Q: What does r2SCAN+rVV10 give for AlEt3 adsorbed on hydroxylated bixbyite Y2O3(111), with 3.1 bridging OH per nm² (coverage 0.52 per nm², intact)?
A: The deformation energy of the surface is 0.44 eV, the deformation energy of the adsorbate is 0.91 eV, the interaction energy of the deformed adsorbate and surface is -4.26 eV and the nonlocal dispersion term of the adsorption energy is -0.59 eV.

Task: estimate the r2SCAN+rVV10 result for AsH3 adsorbed on fluorinated wurtzite ZnO(10-10), with 11.9 F per nm² (coverage 0.75 per nm², intact) (remark: the surface is metastable, as it has a lower form).
Answer: deformation energy of the surface 0.32 eV, deformation energy of the adsorbate 0.07 eV, interaction energy of the deformed adsorbate and surface -0.96 eV, nonlocal dispersion term of the adsorption energy -0.23 eV, zero-point energy change on adsorption 0.07 eV and highest harmonic wavenumber of the adsorbate 2285 cm-1

Task: estimate the r2SCAN+rVV10 result for C2H5OH adsorbed on clean GaP(110) (coverage 0.80 per nm², intact).
Answer: deformation energy of the surface 0.16 eV, deformation energy of the adsorbate 0.05 eV, interaction energy of the deformed adsorbate and surface -1.42 eV and nonlocal dispersion term of the adsorption energy -0.22 eV

Q: What does r2SCAN+rVV10 give for BF3 on clean hexagonal La2O3(0001) (coverage 0.83 per nm², intact)?
A: The deformation energy of the surface is 0.37 eV, the deformation energy of the adsorbate is 2.12 eV, the interaction energy of the deformed adsorbate and surface is -5.12 eV, the nonlocal dispersion term of the adsorption energy is -0.23 eV, the zero-point energy change on adsorption is 0.02 eV and the highest harmonic wavenumber of the adsorbate is 1061 cm-1.

Task: estimate the r2SCAN+rVV10 result for C2H5OH adsorbed on clean TaC(100) (coverage 0.78 per nm², intact).
Answer: deformation energy of the surface 0.08 eV, deformation energy of the adsorbate 0.03 eV, interaction energy of the deformed adsorbate and surface -1.16 eV and nonlocal dispersion term of the adsorption energy -0.27 eV

Task: estimate the r2SCAN+rVV10 result for SiMe4 adsorbed on amorphous Al2O3 with 7.2 F per nm² (coverage 0.90 per nm², intact) (remark: one small patch, and a learned potential made the glass; the surface is metastable, as it has a lower form).
Answer: deformation energy of the surface 0.14 eV, deformation energy of the adsorbate 0.07 eV, interaction energy of the deformed adsorbate and surface -0.80 eV and nonlocal dispersion term of the adsorption energy -0.28 eV

Task: estimate the r2SCAN+rVV10 result for Ti(OMe)4 adsorbed on bare monoclinic HfO2(-111) (coverage 0.76 per nm², intact).
Answer: deformation energy of the surface 2.34 eV, deformation energy of the adsorbate 2.67 eV, interaction energy of the deformed adsorbate and surface -8.92 eV and nonlocal dispersion term of the adsorption energy -0.85 eV

Task: estimate the r2SCAN+rVV10 result for W(NtBu)2(NMe2)2 adsorbed on bare β-Ga2O3(010) (coverage 0.49 per nm², intact) (remark: the surface is metastable, as it has a lower form).
Answer: deformation energy of the surface 2.75 eV, deformation energy of the adsorbate 3.86 eV, interaction energy of the deformed adsorbate and surface -11.10 eV and nonlocal dispersion term of the adsorption energy -1.24 eV

Task: estimate the r2SCAN+rVV10 result for OH on p(2×2)-O/Pt(111), 0.25 ML O in fcc hollows (coverage 0.94 per nm², intact) (remark: the program warned about an electronic state).
Answer: deformation energy of the surface 0.04 eV, deformation energy of the adsorbate 0.00 eV, interaction energy of the deformed adsorbate and surface -2.28 eV, nonlocal dispersion term of the adsorption energy -0.15 eV, zero-point energy change on adsorption 0.12 eV and highest harmonic wavenumber of the adsorbate 3732 cm-1

Task: estimate the r2SCAN+rVV10 result for Mo(CO)6 adsorbed on bare β-Si3N4(0001) (coverage 0.67 per nm², intact) (remark: the surface is metastable, as it has a lower form; at best metastable, as a reacted form is lower in r2SCAN+rVV10).
Answer: deformation energy of the surface 3.40 eV, deformation energy of the adsorbate 5.95 eV, interaction energy of the deformed adsorbate and surface -14.52 eV and nonlocal dispersion term of the adsorption energy -0.67 eV

Task: estimate the r2SCAN+rVV10 result for SiMe3Cl adsorbed on GaN(10-10), with one OH on each top Ga and one H on each top N (coverage 1.01 per nm², intact) (remark: at best metastable, as a reacted form is lower in r2SCAN+rVV10).
Answer: deformation energy of the surface 0.08 eV, deformation energy of the adsorbate 0.02 eV, interaction energy of the deformed adsorbate and surface -0.65 eV and nonlocal dispersion term of the adsorption energy -0.35 eV

Task: estimate the r2SCAN+rVV10 result for ClF3 on an unsupported h-BN monolayer (coverage 0.74 per nm², intact).
Answer: deformation energy of the surface 0.04 eV, deformation energy of the adsorbate 0.03 eV, interaction energy of the deformed adsorbate and surface -0.48 eV, nonlocal dispersion term of the adsorption energy -0.17 eV, zero-point energy change on adsorption 0.01 eV and highest harmonic wavenumber of the adsorbate 652 cm-1

Task: estimate the r2SCAN+rVV10 result for MoO2Cl2 adsorbate on an InP(100)-(2×2) slab ending in P dimers that each hold one H atom (coverage 0.72 per nm², intact).
Answer: deformation energy of the surface 0.23 eV, deformation energy of the adsorbate 1.00 eV, interaction energy of the deformed adsorbate and surface -2.35 eV, nonlocal dispersion term of the adsorption energy -0.35 eV, zero-point energy change on adsorption 0.00 eV and highest harmonic wavenumber of the adsorbate 1000 cm-1

Task: estimate the r2SCAN+rVV10 result for EtOH adsorbed on fluorinated monoclinic ZrO2(001), with 7.5 bridging F per nm² (coverage 0.93 per nm², intact).
Answer: deformation energy of the surface 0.26 eV, deformation energy of the adsorbate 0.04 eV, interaction energy of the deformed adsorbate and surface -1.79 eV and nonlocal dispersion term of the adsorption energy -0.26 eV

Task: estimate the r2SCAN+rVV10 result for NH2/Ge(111)-(2×2) adatom/rest-atom reconstruction (bare) (coverage 0.60 per nm², intact) (remark: the gap nearly closes, so it's sensitive to the cell and method; at best metastable, as a reacted form is lower in r2SCAN+rVV10).
Answer: deformation energy of the surface 0.60 eV, deformation energy of the adsorbate 0.02 eV, interaction energy of the deformed adsorbate and surface -3.29 eV, nonlocal dispersion term of the adsorption energy -0.09 eV, zero-point energy change on adsorption 0.17 eV and highest harmonic wavenumber of the adsorbate 3564 cm-1

Q: What does r2SCAN+rVV10 give for EtOH adsorbed on fluorinated anatase TiO2(001), with 4.7 terminal F per nm² (coverage 0.78 per nm², intact) (remark: the real surface's reconstruction is left out)?
A: The deformation energy of the surface is 0.80 eV, the deformation energy of the adsorbate is 0.10 eV, the interaction energy of the deformed adsorbate and surface is -2.24 eV and the nonlocal dispersion term of the adsorption energy is -0.29 eV.

Q: What does r2SCAN+rVV10 give for BF3 on the (111) face of fluorinated bixbyite In2O3 with 3.4 bridging F/nm² (coverage 0.56 per nm², intact)?
A: The deformation energy of the surface is 0.63 eV, the deformation energy of the adsorbate is 2.02 eV, the interaction energy of the deformed adsorbate and surface is -4.53 eV, the nonlocal dispersion term of the adsorption energy is -0.25 eV, the zero-point energy change on adsorption is 0.03 eV and the highest harmonic wavenumber of the adsorbate is 1194 cm-1.

Q: What does r2SCAN+rVV10 give for RuCp2 adsorbed on TiN(111), with a full layer of F in the places of the next N (coverage 1.08 per nm², intact) (remark: an idealized termination)?
A: The deformation energy of the surface is 0.00 eV, the deformation energy of the adsorbate is 0.00 eV, the interaction energy of the deformed adsorbate and surface is -0.45 eV and the nonlocal dispersion term of the adsorption energy is -0.42 eV.

Task: estimate the r2SCAN+rVV10 result for N2H4 adsorbed on Si(111), with one Cl on each top Si atom (coverage 0.87 per nm², intact).
Answer: deformation energy of the surface 0.00 eV, deformation energy of the adsorbate 0.00 eV, interaction energy of the deformed adsorbate and surface -0.22 eV, nonlocal dispersion term of the adsorption energy -0.11 eV, zero-point energy change on adsorption 0.02 eV and highest harmonic wavenumber of the adsorbate 3547 cm-1

Q: What does r2SCAN+rVV10 give for MeOH adsorbed on bare zinc-blende ZnS(110) (coverage 0.82 per nm², intact)?
A: The deformation energy of the surface is 0.17 eV, the deformation energy of the adsorbate is 0.02 eV, the interaction energy of the deformed adsorbate and surface is -1.22 eV, the nonlocal dispersion term of the adsorption energy is -0.17 eV, the zero-point energy change on adsorption is 0.06 eV and the highest harmonic wavenumber of the adsorbate is 3582 cm-1.

Task: estimate the r2SCAN+rVV10 result for Hf(NMe2)4 adsorbed on amorphous Ta2O5 with 4.7 OH per nm² (coverage 0.79 per nm², intact) (remark: one small patch, and a learned potential made the glass; the surface is metastable, as it has a lower form; at best metastable, as a reacted form is lower in r2SCAN+rVV10).
Answer: deformation energy of the surface 1.46 eV, deformation energy of the adsorbate 1.11 eV, interaction energy of the deformed adsorbate and surface -4.68 eV and nonlocal dispersion term of the adsorption energy -0.67 eV

Task: estimate the r2SCAN+rVV10 result for SiMe3(NMe2) adsorbed on bare diamond(100), with symmetric dimers (2×1) (coverage 0.99 per nm², intact) (remark: a lower magnetic state wasn't used; at best metastable, as a reacted form is lower in r2SCAN+rVV10).
Answer: deformation energy of the surface 0.01 eV, deformation energy of the adsorbate 0.02 eV, interaction energy of the deformed adsorbate and surface -0.65 eV and nonlocal dispersion term of the adsorption energy -0.50 eV

Q: What does r2SCAN+rVV10 give for aniline adsorbed on Cu(100), with half a layer of Cl in fourfold hollows (c(2×2)) (coverage 0.99 per nm², intact)?
A: The deformation energy of the surface is 0.01 eV, the deformation energy of the adsorbate is 0.01 eV, the interaction energy of the deformed adsorbate and surface is -0.54 eV and the nonlocal dispersion term of the adsorption energy is -0.35 eV.

Task: estimate the r2SCAN+rVV10 result for O3 adsorbed on a free monolayer of MoSe2 (coverage 0.66 per nm², intact) (remark: the gap nearly closes, so it's sensitive to the cell and method).
Answer: deformation energy of the surface 0.00 eV, deformation energy of the adsorbate 0.02 eV, interaction energy of the deformed adsorbate and surface -0.35 eV, nonlocal dispersion term of the adsorption energy -0.14 eV, zero-point energy change on adsorption 0.02 eV and highest harmonic wavenumber of the adsorbate 1142 cm-1

Task: estimate the r2SCAN+rVV10 result for EtOH adsorbed on α-quartz SiO2(0001) with 9.7 F per nm² (coverage 0.70 per nm², intact).
Answer: deformation energy of the surface 0.81 eV, deformation energy of the adsorbate 0.03 eV, interaction energy of the deformed adsorbate and surface -1.36 eV and nonlocal dispersion term of the adsorption energy -0.20 eV